DFT results

1. Ir2Mg2B (#71): r²SCAN energy released on reaction with solid magnesium 0.08 eV per Mg atom, first-step mass gain due to Mg uptake 42.2 %
2. Mg2Pd2Si (C2/c): r²SCAN (remark: the crystal is unstable) energy released on reaction with solid magnesium 0.39 eV per Mg atom
3. PtNdSi (#109): r²SCAN energy released on reaction with solid magnesium 0.20 eV per Mg atom, first-step mass gain due to Mg uptake 8.8 %
4. Hg2Zr6O (#225): r²SCAN (remark: the crystal is unstable) energy released on reaction with solid magnesium 1.13 eV per Mg atom
5. Hf3MgN (#221): r²SCAN energy released on reaction with solid magnesium 0.00 eV per Mg atom, first-step mass gain due to Mg uptake 0.0 %
6. NbTiB2 (#38): r²SCAN energy released on reaction with solid magnesium 0.00 eV per Mg atom, first-step mass gain due to Mg uptake 0.0 %
7. Ho2Pt3Al9 (Cmcm): r²SCAN (remark: the crystal is unstable) energy released on reaction with solid magnesium 0.69 eV per Mg atom
8. eta-carbide-type Ni2Hf4O: r²SCAN (remark: the crystal is unstable) energy released on reaction with solid magnesium 0.39 eV per Mg atom
9. Y2HTe (#186): r2SCAN+rVV10 (remark: the crystal is unstable) energy released on reaction with solid magnesium 0.28 eV per Mg atom
10. Al24Pt9Ho4 (#2): r²SCAN energy released on reaction with solid magnesium 0.00 eV per Mg atom, first-step mass gain due to Mg uptake 0.0 %
11. Sc2Ti2Cu2O (I4/mmm): r²SCAN (remark: the crystal is unstable) energy released on reaction with solid magnesium 1.30 eV per Mg atom
12. In2Sc6O (#164): r²SCAN energy released on reaction with solid magnesium 0.00 eV per Mg atom, first-step mass gain due to Mg uptake 0.0 %